First-principles data

r2SCAN+rVV10 run on SiCl₄ adsorbate on clean α-quartz SiO₂(0001), siloxane-terminated, coverage 0.70 per nm², intact (remark: not checked against measurements) finished: adsorption energy (negative if bound) = -0.34 eV